Simulation summary

PdC10N2H10Cl4 [C2/m]
functional: r2SCAN+rVV10
VB1–VB2 splitting: 0.00 eV

MgNi2Sb [Fm-3m]
functional: DFT-r2SCAN
ħω_p: 5.80 eV
root-mean-square Fermi velocity: 6.81 ×10⁵ m/s
product of resistivity and mean free path: 10.1 ×10⁻¹⁶ Ω m²

UO2(H2PO2)2·H2O [P21/c]
functional: r2SCAN + spin-orbit coupling
SOC-induced valence-band spin splitting: 0.00 meV
coefficient α of the SOC-induced valence-band spin splitting: 0.00 eV Å
magnitude of the conduction-band spin splitting: 0.00 meV
coefficient α of the linear-in-k spin splitting in the conduction band: 0.00 eV Å

Tm2V2O7 pyrochlore
functional: DFT-HSE06
remark: 4f levels left out
computed energy gap: 2.09 eV

YHf4Rh5 [P4/mmm]
functional: DFT-r2SCAN
ρλ along the worst axis: 59.1 ×10⁻¹⁶ Ω m²

CaLaGe [P-62m]
functional: DFT-r2SCAN
average Bader volume per Ca atom: 15.7 Å³
average Bader volume per La atom: 29.7 Å³
average Bader volume per Ge atom: 42.0 Å³

K2Mn3V2O8(OH)2 [C2/m]
functional: r2SCAN+U
compression modulus: 66 GPa

ZrTaCo4 [F-43m]
functional: DFT-r2SCAN
mean atomic volume: 13.4 Å³ per atom